First-principles data

Calculations on Mn3Pd2Pt in P4/mmm with PBE yield a density of 10.84 g/cm³, an energy above competing phases of -4 meV/atom, a cohesive energy of 4.46 eV/atom and a states at Fermi level of 0.13 per eV per atom. With r²SCAN, we obtain for tetragonal Be2PtPd in No. 123 a density of 11.80 g/cm³, an energy above competing phases of 8 meV/atom, a cohesive energy of 5.03 eV/atom and a states at Fermi level of 0.24 per eV per atom. Calculations on monoclinic FeCsO2 in No. 15 with r²SCAN+U yield a density of 4.33 g/cm³ and an energy above competing phases of 130 meV/atom. Calculations on triclinic AsH2Cl4P in No. 1 with r²SCAN+D4 yield a density of 2.16 g/cm³ and an energy above competing phases of 104 meV/atom. Calculations on tetragonal PtPdLiAs in No. 129 with r²SCAN yield a density of 11.10 g/cm³, an energy above competing phases of 132 meV/atom, a cohesive energy of 4.00 eV/atom and a states at Fermi level of 0.37 per eV per atom. Calculations on tetragonal NaCsS in No. 129 with r²SCAN yield a density of 3.44 g/cm³, an energy above competing phases of -41 meV/atom and a cohesive energy of 2.86 eV/atom. Calculations on orthorhombic AlMgPS in No. 29 with r²SCAN yield a density of 2.19 g/cm³, an energy above competing phases of 65 meV/atom and a cohesive energy of 4.06 eV/atom. Calculations on orthorhombic SbAs (antimony arsenide) in No. 44 with r²SCAN+rVV10 yield a density of 6.37 g/cm³, a cohesive energy of 2.93 eV/atom and a states at Fermi level of 0.06 per eV per atom. In experiments on SbAs (hexagonal, R-3m), the density is 6 g/cm³ (298 K). Calculations on cubic RuReVGe in No. 216 with r²SCAN yield a density of 12.52 g/cm³, an energy above competing phases of 104 meV/atom, a cohesive energy of 5.86 eV/atom and a states at Fermi level of 0.20 per eV per atom. Calculations on TaIr3 in Pm-3n with PBE yield a density of 19.88 g/cm³, an energy above competing phases of 604 meV/atom, a cohesive energy of 7.62 eV/atom and a states at Fermi level of 1.61 per eV per atom. Experimentally, TaIr3 (Pm-3m) has a density of 20.6 g/cm³ (approximate). Calculations on hexagonal SnGa3Li3Ge2 in No. 186 with r²SCAN yield a density of 4.97 g/cm³, a cohesive energy of 2.98 eV/atom and a states at Fermi level of 0.094 per eV per atom. With r²SCAN, we obtain for tetragonal PtSc2 in No. 140 a density of 7.63 g/cm³, an energy above competing phases of 112 meV/atom, a cohesive energy of 5.51 eV/atom and a states at Fermi level of 0.90 per eV per atom. With r²SCAN, we obtain for tetragonal Cu2KTe2 in No. 139 a density of 5.42 g/cm³, a cohesive energy of 3.14 eV/atom and a states at Fermi level of 0.34 per eV per atom. Calculations on BaAu2SnSe4 in I222 with r²SCAN+rVV10 yield a density of 6.97 g/cm³ and a cohesive energy of 3.82 eV/atom. Calculations on tetragonal Cu2KP4 in No. 139 with r²SCAN yield a density of 3.71 g/cm³, an energy above competing phases of -16 meV/atom, a cohesive energy of 3.50 eV/atom and a states at Fermi level of 0.16 per eV per atom. Calculations on orthorhombic Al2NiLu in No. 63 with PBE yield a density of 6.99 g/cm³, an energy above competing phases of -39 meV/atom, a cohesive energy of 4.59 eV/atom and a states at Fermi level of 0.42 per eV per atom. Calculations on monoclinic Mn2LaCaO6 in No. 11 with r²SCAN yield a density of 5.72 g/cm³, an energy above competing phases of 0 meV/atom, a cohesive energy of 5.79 eV/atom and a states at Fermi level of 0.14 per eV per atom. Measurements on La0.5Ca0.5MnO3 (alloy, orthorhombic perovskite, Pnma) find a density of 5.69 g/cm³ (powder XRD Rietveld). With PBE, we obtain for trigonal Cr3Fe2S6 in No. 157 a density of 4.11 g/cm³, an energy above competing phases of 138 meV/atom, a cohesive energy of 4.19 eV/atom and a states at Fermi level of 0.53 per eV per atom. With r²SCAN, we obtain for tetragonal Be2Pt2K in No. 139 a density of 7.55 g/cm³, an energy above competing phases of 183 meV/atom, a cohesive energy of 4.39 eV/atom and a states at Fermi level of 0.21 per eV per atom. Calculations on rhombohedral Y2CaTe4 in No. 166 with r²SCAN+rVV10 yield a density of 5.11 g/cm³, an energy above competing phases of 53 meV/atom and a cohesive energy of 4.69 eV/atom. Calculations on tetragonal TiCu2Cs2Se4 in No. 132 with r²SCAN yield a density of 5.05 g/cm³, an energy above competing phases of -54 meV/atom and a cohesive energy of 3.80 eV/atom. Calculations on tetragonal Li2GeVO5 in No. 129 with r²SCAN+U yield a density of 3.78 g/cm³ and an energy above competing phases of 0 meV/atom. With r²SCAN+U, we obtain for monoclinic VRb2O3 in No. 11 a density of 4.21 g/cm³ and an energy above competing phases of 92 meV/atom. Calculations on Ir3Al3Ge4 in Im-3m with PBE yield a density of 9.34 g/cm³, an energy above competing phases of 73 meV/atom, a cohesive energy of 5.21 eV/atom and a states at Fermi level of 0.27 per eV per atom. Calculations on cubic Os4UY3 in No. 229 with r²SCAN yield a density of 13.44 g/cm³, an energy above competing phases of 237 meV/atom, a cohesive energy of 6.41 eV/atom and a states at Fermi level of 0.62 per eV per atom. With r²SCAN+rVV10, we obtain for orthorhombic ZnCdK4S4 in No. 23 a density of 2.84 g/cm³, an energy above competing phases of 6 meV/atom and a cohesive energy of 3.12 eV/atom. Calculations on trigonal CuLiO2 in No. 156 with r²SCAN yield a density of 4.86 g/cm³, an energy above competing phases of 40 meV/atom, a cohesive energy of 4.03 eV/atom and a states at Fermi level of 0.12 per eV per atom. Calculations on trigonal Bi2Ac3Sb in No. 164 with r²SCAN yield a density of 8.34 g/cm³, an energy above competing phases of 1 meV/atom, a cohesive energy of 4.32 eV/atom and a states at Fermi level of 0.018 per eV per atom. With r²SCAN+U+rVV10, we obtain for tetragonal NiCa2O2Cl2 in No. 139 a density of 3.63 g/cm³ and an energy above competing phases of 51 meV/atom. With r²SCAN, we obtain for cubic Rh3La4Ca3 in No. 220 a density of 5.74 g/cm³, an energy above competing phases of 21 meV/atom, a cohesive energy of 4.32 eV/atom and a states at Fermi level of 0.79 per eV per atom. Calculations on hexagonal gadolinium oxysulfide with r²SCAN+rVV10 yield a density of 7.41 g/cm³, an energy above competing phases of -126 meV/atom and a cohesive energy of 6.95 eV/atom. Experimentally, it has a density of 7.3 g/cm³ (Tb-activated phosphor). With r²SCAN+rVV10, we obtain for BaAl2Te4 in P4/nbm a density of 4.75 g/cm³, an energy above competing phases of -69 meV/atom and a cohesive energy of 3.88 eV/atom.